Computed values

[r2SCAN ΔSCF on r2SCAN+rVV10 geometries] (OH + H)/Si(100)-(2×1) (one pair per dimer, all OH on one side of the row), Mo atom (in C12H31MoN4; bonded to 4 N, and to O of the surface) of reacted Mo(NtBu)2(NMe2)2 (turned into C12H31MoN4 (with H from the slab, on O)), at a coverage of 0.42/nm² (remark: its lab check passed, but had no case like this; the surface is metastable, as it has a lower form; its calibration, in a metal, may not carry over; other products may be lower; less sure, as electrons probably drifted into a level that the hole pulls down; less sure for a transition metal in a compound): core-level Mo 3d5/2 binding energy (from the vacuum level of the adsorbate-free surface, calibrated to one measured line) = 235.02 eV
[PBEsol ΔSCF on r2SCAN+rVV10 geometries] dimerized (100) face of Si0.5Ge0.5, each dimer carrying OH on its silicon atom and H on its germanium atom, with the OH groups zigzagging from side to side along the row, Mo atom (in F6Mo; bonded to 6 F, and to Ge of the surface) of reacted MoF6 (split into F5Mo (on Ge) and F (on Si)), at a coverage of 0.82/nm² (remark: its lab check passed, but had no case like this; one random arrangement of the alloy; its calibration, in a metal, may not carry over; other products may be lower; less sure, as electrons probably drifted into a level that the hole pulls down; functionals disagree widely; less sure for a transition metal in a compound): core-level Mo 3d5/2 binding energy (from the vacuum level of the adsorbate-free surface, calibrated to one measured line) = 235.59 eV